First-principles data

We ran DFT-r2SCAN on neutral H in an interstitial position in PbSrNa2Cl6 in R3 (40-atom cell) and found that its net spin moment of the cell is 1 μB and its largest spin moment on one atom is 0.347 μB. We ran DFT-PBEsol on ordered CdSe0.5S0.5 in Cmmm and found that its volume is 28 Å³ per atom. When the (110) surface of Rh8Cu in I4/mmm (11.3 Å film) is calculated with DFT-r2SCAN, the density of states within about 0.2 eV of the Fermi level is 1.603 states/eV per atom. We ran DFT-PBEsol on the (11-20) surface of GdRbO2 in R-3m (3.5 Å film) and found that its electron affinity is 1.4 eV. We ran optPBE-vdW on a Sb atom occupying a Ge lattice site in La3GeS2 in P-3m1 (1 in 4) and found that its substitution energy is -0.7 eV. We ran PBEsol+DMFT on FeCoN2 in P-4m2 and found that its calculated band gap is 0.0 eV. When a neutral Ta-on-Co antisite in CuCo2Ta in P4/mmm (32-atom cell, from the pure elements) is calculated with DFT-PBEsol, the defect formation energy is 2.1 eV. We ran r2SCAN+D3(BJ) on a neutral Ga vacancy in Ga2Ru2LaB in P4/mmm (24-atom cell, from the pure elements) and found that its defect formation energy is 2.9 eV. When beta-CsBiS2 in P21/c is calculated with DFT-r2SCAN, the volume is 35 Å³ per atom. When a neutral Y-on-Zn antisite in ZnY4N3 in P63/mmc (48-atom cell) is calculated with DFT-r2SCAN, the density of states within about 0.4 eV of the Fermi level is 0.422 states/eV per atom. When RuMoGe in P-6m2 is calculated with DFT-r2SCAN, the lattice constant a is 4.230 Å, the lattice constant c is 2.805 Å, the density is 10.30 g/cm³, the mean distance to the nearest neighbour is 2.563 Å and the shortest distance between two atoms is 2.442 Å. We ran EAM (force field) on CuAg5Au6 in Immm and found that its bulk modulus is 142 GPa. When the (100) surface of TiMo2Ga2 in P4/mbm (16.7 Å film) is calculated with DFT-PBEsol, the work function is 4.4 eV. When the (11-20) surface of BiCdSb in P3m1 (8.5 Å film) is calculated with DFT (LDA) (remark: doubtful), the work function is 4.5 eV. When the (110) surface of SnHfS3Se in Imm2 (15.6 Å film) is calculated with DFT-r2SCAN, the ionization potential is 6.3 eV. We ran HISS on the (001) surface of Nb4SbSe8 in F-43m (15.8 Å film) and found that its calculated band gap is 0.0 eV.